Computed values

## A15 AuNb3
r2SCAN+SOC results
DOS within ~0.4 eV of E_F: 1.137 states/eV per atom

## calcium zinc gallium silicide (Ca2Zn3Ga4Si) (C222, #21), Al incorporated on the Ga sublattice (site 3 of 3), 1-in-12 replacement
HISS results
DOS within ~0.4 eV of E_F: 0.192 states/eV per atom

## tin selenide (Sn5Se6) (C2/m, #12), In incorporated on the Sn sublattice (site 3 of 3), 20% In-doped
DFT (LDA) results
DOS within ~0.4 eV of E_F: 0.361 states/eV per atom

## rhodium nickel silicide (RhNiSi4) (C2/m, #12)
DFT (PBEsol) results
DOS within ~0.4 eV of E_F: 0.228 states/eV per atom

## palladium bismuth oxide (Pd2BiO4) (P-1, #2), In incorporated on the Bi sublattice, 1-in-4 replacement
DFT (PBEsol) results
DOS within ~0.4 eV of E_F: 0.226 states/eV per atom

## Co-Pt compound Co8Pt (I4/mmm, #139)
DFT (r2SCAN) results
DOS within ~0.4 eV of E_F: 0.801 states/eV per atom
degree of spin polarisation around E_F: -68.50 %
maximum site-projected spin moment: 1.979 μ_B

## W-Al compound WAl5 (P6_322, #182), Y incorporated on the W sublattice, 1-in-8 replacement
optB88-vdW results
DOS within ~0.4 eV of E_F: 0.267 states/eV per atom

## Co3Ge2Si (P-3m1, #164)
DFT (PBEsol) results
DOS within ~0.4 eV of E_F: 0.707 states/eV per atom
degree of spin polarisation around E_F: -38.99 %
highest Γ-point phonon frequency of the simulation cell: 279.2 cm-1
maximum site-projected spin moment: 0.627 μ_B
energy relative to the composition-weighted average of CoSi and CoGe in their Pm-3m forms: 26.76 meV atom⁻¹